Calculated properties

[DFT (PBEsol)] Ge5SeS5 in P1: D(E) averaged from about 0.4 eV below to about 0.4 eV above EF = 0.352 states/eV per atom, ΔH_mix relative to Ge5Se6 (C2/m) and Ge5S6 (C2/m) = 3.143 meV/atom
[BEEF-vdW] BiPS in Pnma: D(E) averaged from about 0.4 eV below to about 0.4 eV above EF = 0.112 states/eV per atom